Simulation summary

## NiAlW2O8 in P1
r²SCAN+U results
bulk modulus divided by modulus of rigidity: 2.14
longitudinal sound velocity: 6.54 km/s
transverse speed of sound: 3.51 km/s
average sound speed v_avg: 3.92 km/s
Debye temp.: 536 K
minimum lattice contribution to the thermal conductivity: 1.6 W m⁻¹ K⁻¹

## YbRhB4 in Pbam
r2SCAN results
remark: metallic, and in good metals electrons carry most of the heat
bulk modulus divided by modulus of rigidity: 1.31
longitudinal sound velocity: 6.96 km/s
transverse speed of sound: 4.28 km/s
average sound speed v_avg: 4.72 km/s
Debye temp.: 654 K
minimum lattice contribution to the thermal conductivity: 1.9 W m⁻¹ K⁻¹

## Sc₂InO in Cmcm
r2SCAN results
remark: metallic, and in good metals electrons carry most of the heat
bulk modulus divided by modulus of rigidity: 2.18
longitudinal sound velocity: 5.52 km/s
transverse speed of sound: 2.95 km/s
average sound speed v_avg: 3.29 km/s
Debye temp.: 378 K
minimum lattice contribution to the thermal conductivity: 0.94 W m⁻¹ K⁻¹

## iron trialuminide (FeAl₃) in Cmcm
r2SCAN results
remark: metallic, and in good metals electrons carry most of the heat
bulk modulus divided by modulus of rigidity: 1.35
longitudinal sound velocity: 7.42 km/s
transverse speed of sound: 4.53 km/s
average sound speed v_avg: 5.00 km/s
Debye temp.: 617 K
minimum lattice contribution to the thermal conductivity: 1.6 W m⁻¹ K⁻¹

## IrPdZn₆ in Pmm2
r2SCAN results
remark: metallic, and in good metals electrons carry most of the heat
bulk modulus divided by modulus of rigidity: 2.98
longitudinal sound velocity: 4.43 km/s
transverse speed of sound: 2.14 km/s
average sound speed v_avg: 2.40 km/s
Debye temp.: 298 K
minimum lattice contribution to the thermal conductivity: 0.84 W m⁻¹ K⁻¹

## BaFe2(P2O7)2 in C2/c
r²SCAN+U results
bulk modulus divided by modulus of rigidity: 1.33
longitudinal sound velocity: 5.81 km/s
transverse speed of sound: 3.56 km/s
average sound speed v_avg: 3.93 km/s
Debye temp.: 503 K
minimum lattice contribution to the thermal conductivity: 1.3 W m⁻¹ K⁻¹

## Pd₅TlSe in P4/mmm
r2SCAN results
remark: metallic, and in good metals electrons carry most of the heat
bulk modulus divided by modulus of rigidity: 3.98
longitudinal sound velocity: 4.04 km/s
transverse speed of sound: 1.75 km/s
average sound speed v_avg: 1.98 km/s
Debye temp.: 230 K
minimum lattice contribution to the thermal conductivity: 0.64 W m⁻¹ K⁻¹

## YPdPtAg in Pmmm
r2SCAN results
remark: metallic, and in good metals electrons carry most of the heat
bulk modulus divided by modulus of rigidity: 2.72
longitudinal sound velocity: 4.14 km/s
transverse speed of sound: 2.05 km/s
average sound speed v_avg: 2.30 km/s
Debye temp.: 262 K
minimum lattice contribution to the thermal conductivity: 0.67 W m⁻¹ K⁻¹

## Hf₃Ni₂CuAl₃ in P6̄2m
r2SCAN results
remark: metallic, and in good metals electrons carry most of the heat
bulk modulus divided by modulus of rigidity: 3.05
longitudinal sound velocity: 4.81 km/s
transverse speed of sound: 2.30 km/s
average sound speed v_avg: 2.59 km/s
Debye temp.: 308 K
minimum lattice contribution to the thermal conductivity: 0.84 W m⁻¹ K⁻¹

## C₁₀H₁₆N₂O₈ in P1̄
r²SCAN+rVV10 results
bulk modulus divided by modulus of rigidity: 2.71
longitudinal sound velocity: 4.44 km/s
transverse speed of sound: 2.21 km/s
average sound speed v_avg: 2.48 km/s
Debye temp.: 364 K
minimum lattice contribution to the thermal conductivity: 1.2 W m⁻¹ K⁻¹

## CaHo2S4 in Pnma
r2SCAN results
bulk modulus divided by modulus of rigidity: 1.98
longitudinal sound velocity: 4.77 km/s
transverse speed of sound: 2.62 km/s
average sound speed v_avg: 2.92 km/s
Debye temp.: 304 K
minimum lattice contribution to the thermal conductivity: 0.68 W m⁻¹ K⁻¹

## PrCr₄Al₈ in I4/mmm
r2SCAN results
remark: metallic, and in good metals electrons carry most of the heat
bulk modulus divided by modulus of rigidity: 1.14
longitudinal sound velocity: 6.90 km/s
transverse speed of sound: 4.39 km/s
average sound speed v_avg: 4.82 km/s
Debye temp.: 562 K
minimum lattice contribution to the thermal conductivity: 1.3 W m⁻¹ K⁻¹

## SrTa2O3(PO4)2 in R-3m
r2SCAN results
bulk modulus divided by modulus of rigidity: 1.61
longitudinal sound velocity: 5.81 km/s
transverse speed of sound: 3.39 km/s
average sound speed v_avg: 3.76 km/s
Debye temp.: 465 K
minimum lattice contribution to the thermal conductivity: 1.2 W m⁻¹ K⁻¹

## La5CoBi2 in Pbam
r²SCAN+rVV10 results
remark: metallic, and in good metals electrons carry most of the heat
bulk modulus divided by modulus of rigidity: 1.80
longitudinal sound velocity: 3.28 km/s
transverse speed of sound: 1.85 km/s
average sound speed v_avg: 2.06 km/s
Debye temp.: 194 K
minimum lattice contribution to the thermal conductivity: 0.39 W m⁻¹ K⁻¹

## RuIrO₄ in Cmmm
r2SCAN results
bulk modulus divided by modulus of rigidity: 2.64
longitudinal sound velocity: 6.75 km/s
transverse speed of sound: 3.39 km/s
average sound speed v_avg: 3.80 km/s
Debye temp.: 516 K
minimum lattice contribution to the thermal conductivity: 1.6 W m⁻¹ K⁻¹

## Ba2PtAgN in P4/mmm
r²SCAN+rVV10 results
remark: metallic, and in good metals electrons carry most of the heat
bulk modulus divided by modulus of rigidity: 2.14
longitudinal sound velocity: 3.65 km/s
transverse speed of sound: 1.96 km/s
average sound speed v_avg: 2.18 km/s
Debye temp.: 221 K
minimum lattice contribution to the thermal conductivity: 0.49 W m⁻¹ K⁻¹

## CsRhF₄ in P1̄
r2SCAN results
bulk modulus divided by modulus of rigidity: 2.47
longitudinal sound velocity: 2.68 km/s
transverse speed of sound: 1.37 km/s
average sound speed v_avg: 1.54 km/s
Debye temp.: 174 K
minimum lattice contribution to the thermal conductivity: 0.43 W m⁻¹ K⁻¹

## ScMg₃Ag₂ in Pmc2₁
r2SCAN results
remark: metallic, and in good metals electrons carry most of the heat
bulk modulus divided by modulus of rigidity: 2.68
longitudinal sound velocity: 4.38 km/s
transverse speed of sound: 2.19 km/s
average sound speed v_avg: 2.45 km/s
Debye temp.: 268 K
minimum lattice contribution to the thermal conductivity: 0.66 W m⁻¹ K⁻¹

## Au4Al in Cmmm
r2SCAN results
remark: metallic, and in good metals electrons carry most of the heat
bulk modulus divided by modulus of rigidity: 7.90
longitudinal sound velocity: 3.16 km/s
transverse speed of sound: 1.04 km/s
average sound speed v_avg: 1.18 km/s
Debye temp.: 134 K
minimum lattice contribution to the thermal conductivity: 0.42 W m⁻¹ K⁻¹

## V2N in Pbcn
r2SCAN results
remark: metallic, and in good metals electrons carry most of the heat
bulk modulus divided by modulus of rigidity: 1.84
longitudinal sound velocity: 8.89 km/s
transverse speed of sound: 4.99 km/s
average sound speed v_avg: 5.55 km/s
Debye temp.: 760 K
minimum lattice contribution to the thermal conductivity: 2.2 W m⁻¹ K⁻¹

## LaYBi in P4/nmm
r²SCAN+rVV10 results
remark: metallic, and in good metals electrons carry most of the heat
bulk modulus divided by modulus of rigidity: 1.97
longitudinal sound velocity: 3.55 km/s
transverse speed of sound: 1.95 km/s
average sound speed v_avg: 2.18 km/s
Debye temp.: 203 K
minimum lattice contribution to the thermal conductivity: 0.41 W m⁻¹ K⁻¹

## monazite-type lanthanum vanadate
r2SCAN results
bulk modulus divided by modulus of rigidity: 2.48
longitudinal sound velocity: 5.67 km/s
transverse speed of sound: 2.90 km/s
average sound speed v_avg: 3.25 km/s
Debye temp.: 403 K
minimum lattice contribution to the thermal conductivity: 1.1 W m⁻¹ K⁻¹

## Ti₂Pt₃Zn in C2/m
r2SCAN results
remark: metallic, and in good metals electrons carry most of the heat
bulk modulus divided by modulus of rigidity: 2.38
longitudinal sound velocity: 4.87 km/s
transverse speed of sound: 2.53 km/s
average sound speed v_avg: 2.83 km/s
Debye temp.: 342 K
minimum lattice contribution to the thermal conductivity: 0.91 W m⁻¹ K⁻¹

## Co₃Ga₂Al in P4/mmm
r2SCAN results
remark: metallic, and in good metals electrons carry most of the heat
bulk modulus divided by modulus of rigidity: 1.82
longitudinal sound velocity: 6.25 km/s
transverse speed of sound: 3.52 km/s
average sound speed v_avg: 3.92 km/s
Debye temp.: 516 K
minimum lattice contribution to the thermal conductivity: 1.4 W m⁻¹ K⁻¹

## Ti6IrZn5 in Cmmm
r2SCAN results
remark: metallic, and in good metals electrons carry most of the heat
bulk modulus divided by modulus of rigidity: 2.80
longitudinal sound velocity: 5.31 km/s
transverse speed of sound: 2.61 km/s
average sound speed v_avg: 2.93 km/s
Debye temp.: 353 K
minimum lattice contribution to the thermal conductivity: 0.96 W m⁻¹ K⁻¹

## CaLaMg₄ in F4̄3m
r2SCAN results
remark: metallic, and in good metals electrons carry most of the heat
bulk modulus divided by modulus of rigidity: 1.54
longitudinal sound velocity: 4.88 km/s
transverse speed of sound: 2.88 km/s
average sound speed v_avg: 3.19 km/s
Debye temp.: 312 K
minimum lattice contribution to the thermal conductivity: 0.64 W m⁻¹ K⁻¹

## NaMgH3 in Pnma
r2SCAN results
bulk modulus divided by modulus of rigidity: 1.31
longitudinal sound velocity: 7.33 km/s
transverse speed of sound: 4.51 km/s
average sound speed v_avg: 4.97 km/s
Debye temp.: 666 K
minimum lattice contribution to the thermal conductivity: 1.8 W m⁻¹ K⁻¹

## Sr₂PtGe in P2₁/m
r2SCAN results
remark: metallic, and in good metals electrons carry most of the heat
bulk modulus divided by modulus of rigidity: 2.62
longitudinal sound velocity: 3.30 km/s
transverse speed of sound: 1.66 km/s
average sound speed v_avg: 1.86 km/s
Debye temp.: 181 K
minimum lattice contribution to the thermal conductivity: 0.39 W m⁻¹ K⁻¹

## Ca₃FeAlZr₂SiO₁₂ in I4̄2d
r²SCAN+U results
bulk modulus divided by modulus of rigidity: 1.89
longitudinal sound velocity: 7.44 km/s
transverse speed of sound: 4.14 km/s
average sound speed v_avg: 4.61 km/s
Debye temp.: 594 K
minimum lattice contribution to the thermal conductivity: 1.6 W m⁻¹ K⁻¹

## CoRhPt in I4mm
r2SCAN results
remark: metallic, and in good metals electrons carry most of the heat
bulk modulus divided by modulus of rigidity: 2.16
longitudinal sound velocity: 5.15 km/s
transverse speed of sound: 2.76 km/s
average sound speed v_avg: 3.08 km/s
Debye temp.: 384 K
minimum lattice contribution to the thermal conductivity: 1.0 W m⁻¹ K⁻¹

## SrPtAgAl₅ in Imm2
r2SCAN results
remark: metallic, and in good metals electrons carry most of the heat
bulk modulus divided by modulus of rigidity: 1.64
longitudinal sound velocity: 5.23 km/s
transverse speed of sound: 3.03 km/s
average sound speed v_avg: 3.37 km/s
Debye temp.: 374 K
minimum lattice contribution to the thermal conductivity: 0.87 W m⁻¹ K⁻¹

## La2YMgCo in P4/mmm
r2SCAN results
remark: metallic, and in good metals electrons carry most of the heat
bulk modulus divided by modulus of rigidity: 2.30
longitudinal sound velocity: 3.70 km/s
transverse speed of sound: 1.94 km/s
average sound speed v_avg: 2.17 km/s
Debye temp.: 207 K
minimum lattice contribution to the thermal conductivity: 0.43 W m⁻¹ K⁻¹